First-principles data

Formula & Space group & Case & Method & Remark & DOS near E$_F$ (about ±0.2 eV) [states/eV per atom] \\
\hline
GeSi3 & C2 & - & DFT (PBE) & doubtful & 0.104 \\
FeB-type titanium monosilicide & Pnma & (001) slab, 9.9 Å film & DFT-LDA & - & 0.831 \\
Nb$_2$CN & C2/m & - & DFT (PBE) & - & 0.365 \\
hcp Cu & P63/mmc & (0001) surface, 4.1 Å film & DFT (PBE) & - & 0.356 \\